dried a-SiO2 substrate with strained Si exposed at the surface and free OH at 1.4 groups/nm², HfCl4 adsorbed, 1.45 nm² cell by optB88-vdW//r²SCAN+rVV10 (remark: not checked against measurements; one patch of a glass that a learned potential made; the slab has a lower form) → adsorption energy for molecular (undissociated) adsorption, negative if favorable -1.25 eV